Relaxed structures from a DFT study of Sb on Ge's site at the 90° Shockley partial in Ge (Fd-3m)

They can include metastable forms and reference structures, such as a clean host or a free molecule. Learned potentials proposed many of the starting structures, and made any amorphous part.

The defect in the dipole's cell (Ge575Sb, net moment 1 μB), relaxed in r2SCAN:
576
Lattice="19.6666 -19.7399 -0.006 21.9507 19.7399 -0.0039 0 0 16.0607" pbc="T T T"
Ge 17.192 -13.557 0.045
Ge 24.107 -13.557 0.037
Ge 19.503 -12.734 0.034
Ge 26.373 -12.687 0.028
Ge 12.457 -10.276 0.034
Ge 14.797 -9.445 -0.003
Ge 10.131 -6.036 0.049
Ge 32.083 6.053 0.048
Ge 27.41 9.463 -0.001
Ge 22.743 10.285 -0.006
Ge 29.747 10.302 0.036
Ge 15.836 12.703 0.031
Ge 22.712 12.747 0.036
Ge 18.106 13.565 0.04
Ge 25.023 13.569 0.046
Ge 21.941 -16.855 0.095
Ge 17.308 -16.018 0.089
Ge 7.798 -6.935 0.054
Ge 10.12 -3.514 0.07
Ge 33.173 -3.021 0.111
Ge 5.277 -2.867 0.11
Ge 36.957 2.874 0.113
Ge 9.04 3.031 0.114
Ge 32.075 3.53 0.096
Ge 4.543 3.73 0.097
Ge 34.413 6.96 0.052
Ge 18.011 16.016 0.095
Ge 24.923 16.03 0.089
Ge 20.279 16.863 0.097
Ge 39.639 -0.415 0.177
Ge 2.59 0.424 0.191
Ge 37.285 0.411 0.237
Ge 4.944 -0.406 0.261
Ge 32.707 -0.645 0.528
Ge 9.488 0.653 0.544
Ge 30.343 -0.65 1.532
Ge 11.86 0.67 1.493
Ge 16.442 -0.413 1.767
Ge 23.386 -0.406 1.841
Ge 18.799 0.415 1.834
Ge 25.744 0.422 1.787
Ge 29.776 -10.222 1.939
Ge 32.087 -7.086 1.935
Ge 25.228 -6.988 1.944
Ge 20.664 -6.162 1.945
Ge 27.528 -6.184 1.922
Ge 20.772 -3.7 1.905
Ge 27.587 -3.745 1.886
Ge 13.728 -3.626 1.898
Ge 29.898 -3.034 1.871
Ge 16.13 -2.862 1.894
Ge 23.104 -2.859 1.897
Ge 19.091 2.867 1.894
Ge 26.066 2.87 1.898
Ge 12.305 3.051 1.863
Ge 28.47 3.641 1.907
Ge 21.422 3.71 1.908
Ge 14.617 3.757 1.878
Ge 14.677 6.196 1.921
Ge 21.539 6.171 1.946
Ge 16.977 7 1.943
Ge 10.121 7.104 1.938
Ge 12.433 10.239 1.944
Ge 20.667 -13.56 2.048
Ge 16.001 -12.742 2.045
Ge 22.959 -12.729 2.038
Ge 15.974 -10.27 2.008
Ge 22.919 -10.275 1.994
Ge 18.303 -9.452 1.995
Ge 11.288 -9.418 2.042
Ge 25.209 -9.432 1.983
Ge 18.335 -6.987 1.953
Ge 11.304 -6.908 2.043
Ge 34.36 -6.246 2.041
Ge 13.663 -6.112 1.958
Ge 28.541 6.125 1.961
Ge 7.851 6.259 2.047
Ge 30.901 6.925 2.04
Ge 23.868 7 1.957
Ge 16.999 9.445 1.984
Ge 30.92 9.436 2.038
Ge 23.905 9.465 1.997
Ge 19.291 10.285 1.996
Ge 26.234 10.284 2.011
Ge 19.254 12.739 2.041
Ge 26.212 12.757 2.048
Ge 21.546 13.571 2.049
Ge 18.493 -16.85 2.104
Ge 20.78 -16.016 2.095
Ge 13.677 -13.585 2.065
Ge 6.585 -6.14 2.067
Ge 34.303 -3.817 2.104
Ge 6.509 -3.666 2.105
Ge 36.527 -2.889 2.103
Ge 8.827 -2.765 2.116
Ge 33.389 2.769 2.119
Ge 5.691 2.898 2.115
Ge 35.705 3.681 2.095
Ge 7.912 3.827 2.109
Ge 21.443 16.027 2.096
Ge 23.733 16.858 2.105
Ge 1.48 -0.418 2.192
Ge 40.751 0.427 2.179
Ge 36.17 -0.436 2.264
Ge 6.053 0.446 2.293
Ge 8.432 -0.322 2.48
Ge 33.79 0.326 2.458
Ge 12.925 -0.309 3.575
Ge 29.266 0.314 3.608
Ge 15.322 0.426 3.749
Ge 19.918 -0.419 3.848
Ge 26.869 -0.415 3.769
Ge 28.631 -9.441 3.949
Ge 28.632 -7.022 3.933
Ge 30.946 -6.317 3.932
Ge 24.115 -6.146 3.946
Ge 30.952 -3.915 3.901
Ge 17.28 -3.698 3.908
Ge 24.217 -3.688 3.907
Ge 19.639 -2.874 3.908
Ge 26.535 -2.862 3.885
Ge 12.558 -2.759 3.897
Ge 22.269 0.427 3.852
Ge 29.641 2.765 3.902
Ge 15.664 2.872 3.878
Ge 22.559 2.881 3.908
Ge 17.981 3.699 3.903
Ge 24.919 3.709 3.911
Ge 11.257 3.935 3.896
Ge 18.088 6.158 3.946
Ge 11.262 6.336 3.933
Ge 13.576 7.038 3.933
Ge 19.501 -12.735 4.049
Ge 26.374 -12.687 4.043
Ge 12.457 -10.28 4.046
Ge 19.465 -10.273 4.007
Ge 26.341 -10.253 3.994
Ge 14.796 -9.446 4.011
Ge 21.776 -9.445 3.996
Ge 14.825 -6.962 3.97
Ge 21.805 -6.985 3.957
Ge 17.178 -6.164 3.955
Ge 25.025 6.174 3.957
Ge 20.399 6.996 3.957
Ge 27.378 6.977 3.972
Ge 13.579 9.457 3.953
Ge 20.433 9.456 3.998
Ge 27.412 9.46 4.012
Ge 15.87 10.265 3.998
Ge 22.743 10.286 4.009
Ge 29.751 10.295 4.043
Ge 15.837 12.698 4.047
Ge 21.945 -16.854 4.11
Ge 17.295 -16.019 4.099
Ge 17.191 -13.558 4.057
Ge 24.108 -13.556 4.052
Ge 7.799 -6.941 4.066
Ge 10.13 -6.037 4.063
Ge 10.12 -3.515 4.084
Ge 33.174 -3.013 4.121
Ge 5.278 -2.866 4.125
Ge 36.94 2.875 4.112
Ge 9.04 3.031 4.129
Ge 32.084 3.526 4.075
Ge 4.545 3.731 4.112
Ge 32.078 6.048 4.055
Ge 34.409 6.956 4.06
Ge 22.712 12.747 4.051
Ge 18.105 13.567 4.054
Ge 25.023 13.57 4.06
Ge 18.008 16.019 4.107
Ge 24.923 16.03 4.104
Ge 20.278 16.864 4.111
Ge 39.637 -0.414 4.19
Ge 2.592 0.425 4.206
Ge 37.284 0.415 4.248
Ge 4.944 -0.406 4.276
Ge 32.72 -0.632 4.534
Ge 9.487 0.653 4.559
Ge 30.354 -0.648 5.543
Ge 11.859 0.67 5.508
Ge 16.441 -0.413 5.782
Ge 18.799 0.415 5.848
Ge 25.748 0.421 5.798
Ge 27.529 -6.182 5.937
Ge 20.772 -3.7 5.92
Ge 27.589 -3.743 5.9
Ge 13.728 -3.626 5.913
Ge 29.902 -3.032 5.886
Ge 16.13 -2.862 5.909
Ge 23.105 -2.858 5.911
Ge 23.389 -0.406 5.853
Ge 19.091 2.867 5.906
Ge 26.067 2.87 5.911
Ge 12.305 3.051 5.879
Ge 28.47 3.64 5.913
Ge 21.422 3.71 5.916
Ge 14.617 3.757 5.894
Ge 14.677 6.196 5.936
Ge 15.974 -10.269 6.022
Ge 22.919 -10.274 6.009
Ge 29.777 -10.222 5.954
Ge 18.303 -9.452 6.01
Ge 25.21 -9.432 5.997
Ge 32.087 -7.087 5.95
Ge 18.335 -6.987 5.968
Ge 25.229 -6.987 5.958
Ge 20.664 -6.162 5.96
Ge 13.663 -6.112 5.972
Ge 28.542 6.125 5.974
Ge 21.539 6.171 5.959
Ge 30.9 6.926 6.045
Ge 16.977 6.999 5.96
Ge 23.868 7 5.968
Ge 10.121 7.104 5.953
Ge 16.999 9.444 6.001
Ge 30.919 9.437 6.05
Ge 23.905 9.465 6.01
Ge 12.433 10.239 5.959
Ge 19.291 10.285 6.01
Ge 26.234 10.285 6.022
Ge 18.491 -16.849 6.11
Ge 20.779 -16.016 6.107
Ge 13.677 -13.584 6.073
Ge 20.668 -13.56 6.062
Ge 16.001 -12.742 6.058
Ge 22.96 -12.729 6.053
Ge 11.288 -9.418 6.053
Ge 11.304 -6.908 6.057
Ge 34.359 -6.245 6.054
Ge 6.585 -6.14 6.078
Ge 34.303 -3.815 6.113
Ge 6.509 -3.666 6.118
Ge 36.528 -2.889 6.118
Ge 8.827 -2.765 6.131
Ge 33.391 2.769 6.103
Ge 5.691 2.898 6.131
Ge 35.706 3.682 6.104
Ge 7.912 3.827 6.125
Ge 7.851 6.259 6.062
Ge 19.254 12.74 6.054
Ge 26.212 12.757 6.062
Ge 21.547 13.571 6.064
Ge 21.443 16.027 6.109
Ge 23.733 16.858 6.119
Ge 1.481 -0.418 6.205
Ge 40.753 0.428 6.191
Ge 36.176 -0.435 6.276
Ge 6.053 0.446 6.308
Ge 8.431 -0.322 6.496
Ge 33.799 0.33 6.472
Ge 12.926 -0.309 7.59
Ge 29.267 0.306 7.621
Ge 26.868 -0.418 7.782
Ge 15.323 0.427 7.764
Ge 28.631 -7.023 7.948
Ge 30.946 -6.319 7.947
Ge 30.952 -3.918 7.916
Ge 17.279 -3.697 7.923
Ge 24.217 -3.688 7.922
Ge 19.638 -2.874 7.922
Ge 26.535 -2.864 7.9
Ge 12.558 -2.758 7.912
Ge 19.918 -0.419 7.862
Ge 22.268 0.427 7.864
Ge 29.636 2.758 7.908
Ge 15.667 2.872 7.893
Ge 22.55 2.881 7.919
Ge 17.984 3.698 7.918
Ge 24.905 3.71 7.915
Ge 11.258 3.935 7.912
Ge 11.262 6.336 7.949
Ge 13.577 7.039 7.949
Ge 19.466 -10.272 8.022
Ge 26.341 -10.253 8.009
Ge 14.798 -9.445 8.025
Ge 21.777 -9.445 8.011
Ge 28.63 -9.441 7.964
Ge 14.825 -6.961 7.984
Ge 21.806 -6.985 7.972
Ge 17.179 -6.163 7.97
Ge 24.116 -6.146 7.961
Ge 18.089 6.157 7.961
Ge 25.022 6.176 7.971
Ge 20.399 6.996 7.971
Ge 27.375 6.98 7.98
Ge 13.579 9.457 7.968
Ge 20.433 9.456 8.013
Ge 27.409 9.463 8.025
Ge 15.869 10.268 8.013
Ge 22.743 10.285 8.023
Ge 21.942 -16.855 8.124
Ge 17.305 -16.017 8.109
Ge 17.193 -13.557 8.07
Ge 24.108 -13.557 8.067
Ge 19.503 -12.734 8.063
Ge 26.374 -12.687 8.058
Ge 12.458 -10.275 8.059
Ge 7.798 -6.935 8.08
Ge 10.131 -6.036 8.076
Ge 10.12 -3.514 8.099
Ge 33.175 -3.019 8.133
Ge 5.278 -2.867 8.14
Ge 36.954 2.876 8.113
Ge 9.04 3.031 8.145
Ge 32.077 3.533 8.052
Ge 4.543 3.731 8.127
Ge 32.083 6.056 8.06
Ge 34.414 6.961 8.068
Ge 29.747 10.303 8.051
Ge 15.836 12.702 8.063
Ge 22.712 12.747 8.065
Ge 18.106 13.565 8.068
Ge 25.023 13.569 8.075
Ge 18.011 16.016 8.119
Ge 24.923 16.03 8.119
Ge 20.28 16.863 8.125
Ge 39.644 -0.414 8.203
Ge 2.591 0.424 8.221
Ge 4.944 -0.406 8.291
Ge 37.294 0.415 8.258
Ge 32.719 -0.64 8.536
Ge 9.487 0.653 8.574
Ge 11.86 0.669 9.523
Ge 30.355 -0.651 9.558
Ge 16.442 -0.413 9.797
Ge 25.743 0.417 9.809
Ge 20.771 -3.7 9.934
Ge 27.588 -3.744 9.915
Ge 13.729 -3.625 9.928
Ge 29.902 -3.034 9.901
Ge 16.131 -2.862 9.924
Ge 23.103 -2.86 9.926
Ge 23.384 -0.407 9.867
Ge 18.801 0.415 9.863
Ge 19.093 2.867 9.922
Ge 26.039 2.869 9.917
Ge 12.306 3.05 9.894
Ge 21.425 3.71 9.934
Ge 28.432 3.652 9.89
Ge 14.618 3.756 9.909
Ge 15.976 -10.266 10.036
Ge 22.919 -10.275 10.024
Ge 29.777 -10.222 9.969
Ge 18.305 -9.451 10.024
Ge 25.209 -9.432 10.013
Ge 32.087 -7.085 9.966
Ge 18.335 -6.986 9.983
Ge 25.229 -6.988 9.974
Ge 20.664 -6.162 9.974
Ge 27.529 -6.183 9.952
Ge 13.664 -6.11 9.987
Ge 33.465 2.722 10.005
Ge 28.53 6.134 9.989
Ge 14.677 6.196 9.951
Ge 21.538 6.172 9.975
Ge 30.886 6.949 10.033
Ge 16.977 7 9.974
Ge 23.867 7 9.983
Ge 10.121 7.104 9.968
Ge 16.999 9.445 10.015
Ge 23.905 9.465 10.026
Ge 12.433 10.24 9.974
Ge 19.291 10.284 10.025
Ge 26.233 10.285 10.038
Ge 18.49 -16.85 10.128
Ge 20.778 -16.017 10.123
Ge 13.682 -13.575 10.081
Ge 20.667 -13.561 10.077
Ge 16.008 -12.739 10.073
Ge 22.959 -12.73 10.069
Ge 11.291 -9.413 10.066
Ge 11.304 -6.904 10.072
Ge 34.359 -6.242 10.07
Ge 6.586 -6.14 10.094
Ge 34.303 -3.811 10.131
Ge 6.509 -3.666 10.134
Ge 36.534 -2.897 10.131
Ge 8.827 -2.765 10.146
Ge 5.69 2.898 10.146
Ge 35.746 3.693 10.114
Ge 7.911 3.828 10.14
Ge 7.851 6.259 10.078
Ge 30.915 9.456 10.06
Ge 19.254 12.739 10.07
Ge 26.212 12.758 10.077
Ge 21.547 13.571 10.079
Ge 21.444 16.027 10.125
Ge 23.734 16.857 10.134
Ge 1.48 -0.418 10.221
Ge 40.752 0.427 10.208
Ge 36.195 -0.445 10.283
Ge 6.052 0.446 10.323
Ge 8.431 -0.322 10.511
Ge 33.818 0.296 10.474
Ge 12.926 -0.309 11.606
Ge 29.237 0.257 11.638
Ge 26.839 -0.432 11.802
Ge 15.324 0.427 11.779
Ge 30.955 -3.911 11.933
Ge 17.28 -3.695 11.938
Ge 24.209 -3.694 11.938
Ge 19.64 -2.873 11.938
Ge 26.526 -2.876 11.916
Ge 12.559 -2.759 11.928
Ge 19.918 -0.418 11.878
Ge 22.269 0.427 11.882
Ge 29.44 2.713 11.926
Ge 15.667 2.872 11.908
Ge 22.554 2.882 11.938
Ge 17.984 3.698 11.934
Ge 24.912 3.71 11.941
Ge 11.258 3.935 11.927
Ge 19.465 -10.274 12.038
Ge 26.342 -10.252 12.025
Ge 14.805 -9.438 12.041
Ge 21.775 -9.447 12.027
Ge 28.631 -9.439 11.979
Ge 14.828 -6.955 12
Ge 21.803 -6.988 11.987
Ge 28.633 -7.02 11.964
Ge 30.948 -6.314 11.963
Ge 17.181 -6.161 11.985
Ge 24.112 -6.151 11.977
Ge 18.089 6.157 11.977
Ge 25.019 6.176 11.988
Ge 11.262 6.336 11.964
Ge 13.577 7.038 11.963
Ge 20.399 6.996 11.987
Ge 27.371 6.982 12.002
Ge 13.579 9.457 11.983
Ge 20.433 9.456 12.029
Ge 27.409 9.465 12.042
Ge 15.869 10.267 12.028
Ge 22.743 10.285 12.039
Ge 21.942 -16.855 12.14
Ge 17.302 -16.02 12.128
Ge 17.191 -13.559 12.087
Ge 24.108 -13.556 12.083
Ge 19.502 -12.735 12.079
Ge 26.374 -12.686 12.073
Ge 12.463 -10.257 12.077
Ge 7.798 -6.937 12.097
Ge 10.131 -6.036 12.093
Ge 10.12 -3.514 12.115
Ge 33.176 -3.001 12.15
Ge 36.95 2.867 12.14
Sb 32.065 3.503 12.118
Ge 4.543 3.731 12.142
Ge 32.077 6.202 12.081
Ge 34.446 6.982 12.089
Ge 29.748 10.299 12.074
Ge 15.836 12.701 12.078
Ge 22.712 12.747 12.081
Ge 18.106 13.563 12.084
Ge 25.023 13.569 12.091
Ge 18.012 16.014 12.136
Ge 24.923 16.03 12.134
Ge 20.28 16.862 12.141
Ge 5.277 -2.866 12.155
Ge 39.642 -0.415 12.221
Ge 2.59 0.424 12.237
Ge 9.04 3.031 12.159
Ge 4.944 -0.406 12.307
Ge 37.287 0.407 12.278
Ge 32.705 -0.615 12.552
Ge 9.487 0.653 12.589
Ge 11.86 0.669 13.538
Ge 30.348 -0.641 13.592
Ge 16.442 -0.413 13.813
Ge 25.739 0.417 13.835
Ge 27.589 -3.743 13.932
Ge 13.729 -3.625 13.944
Ge 29.902 -3.029 13.917
Ge 16.131 -2.862 13.94
Ge 23.102 -2.86 13.943
Ge 23.382 -0.408 13.887
Ge 18.801 0.415 13.879
Ge 19.093 2.867 13.938
Ge 12.306 3.051 13.909
Ge 14.618 3.756 13.924
Ge 22.919 -10.275 14.04
Ge 29.777 -10.222 13.984
Ge 18.305 -9.451 14.041
Ge 25.209 -9.432 14.028
Ge 32.087 -7.086 13.981
Ge 18.335 -6.986 13.999
Ge 25.229 -6.988 13.989
Ge 20.664 -6.162 13.99
Ge 27.529 -6.182 13.968
Ge 13.664 -6.11 14.004
Ge 20.77 -3.701 13.951
Ge 26.04 2.869 13.952
Ge 28.433 3.649 13.986
Ge 21.425 3.71 13.951
Ge 28.531 6.134 14.006
Ge 14.677 6.196 13.966
Ge 21.538 6.172 13.991
Ge 16.977 7 13.989
Ge 23.867 7 14.002
Ge 10.121 7.104 13.983
Ge 16.999 9.444 14.03
Ge 23.905 9.465 14.042
Ge 12.433 10.24 13.989
Ge 19.291 10.285 14.041
Ge 18.489 -16.851 14.146
Ge 20.778 -16.017 14.139
Ge 13.68 -13.574 14.116
Ge 20.667 -13.561 14.093
Ge 16.007 -12.739 14.09
Ge 22.959 -12.73 14.084
Ge 15.976 -10.266 14.054
Ge 11.29 -9.413 14.09
Ge 11.304 -6.904 14.089
Ge 34.358 -6.24 14.084
Ge 6.586 -6.14 14.111
Ge 34.302 -3.808 14.146
Ge 6.509 -3.666 14.15
Ge 36.535 -2.899 14.149
Ge 35.759 3.694 14.148
Ge 7.851 6.259 14.093
Ge 30.886 6.947 14.112
Ge 30.915 9.454 14.089
Ge 26.234 10.285 14.056
Ge 19.254 12.739 14.086
Ge 26.212 12.757 14.093
Ge 21.547 13.571 14.095
Ge 21.443 16.027 14.141
Ge 8.827 -2.765 14.162
Ge 1.479 -0.418 14.237
Ge 40.75 0.426 14.225
Ge 5.69 2.898 14.161
Ge 7.911 3.827 14.155
Ge 23.733 16.857 14.15
Ge 36.188 -0.45 14.308
Ge 6.052 0.446 14.339
Ge 33.486 2.722 14.296
Ge 8.431 -0.322 14.526
Ge 33.806 0.275 14.519
Ge 12.926 -0.309 15.621
Ge 29.253 0.31 15.658
Ge 26.859 -0.417 15.82
Ge 15.324 0.427 15.795
Ge 30.95 -3.918 15.947
Ge 26.533 -2.864 15.931
Ge 12.558 -2.758 15.943
Ge 19.917 -0.419 15.894
Ge 22.267 0.426 15.9
Ge 15.667 2.872 15.923
Ge 17.984 3.698 15.949
Ge 11.257 3.935 15.941
Ge 26.34 -10.254 16.04
Ge 21.776 -9.445 16.042
Ge 28.63 -9.442 15.994
Ge 14.825 -6.961 16.016
Ge 21.805 -6.985 16.003
Ge 28.63 -7.024 15.979
Ge 30.945 -6.32 15.977
Ge 17.178 -6.164 16.001
Ge 24.115 -6.147 15.992
Ge 17.279 -3.697 15.954
Ge 24.216 -3.689 15.953
Ge 19.638 -2.874 15.954
Ge 29.634 2.757 15.956
Ge 22.549 2.881 15.958
Ge 24.905 3.71 15.966
Ge 18.089 6.157 15.992
Ge 25.021 6.176 16.004
Ge 11.262 6.336 15.979
Ge 13.577 7.038 15.978
Ge 20.399 6.996 16.003
Ge 27.375 6.979 16.023
Ge 13.579 9.457 15.998
Ge 20.433 9.456 16.044
Ge 15.869 10.268 16.042
Ge 19.466 -10.273 16.054
